Computed values

With r2SCAN+rVV10, we obtain for the (001) surface of Cu2GeSeS2 (Cc) (remark: may be polar) a γ_surf of 0.6 J/m^2.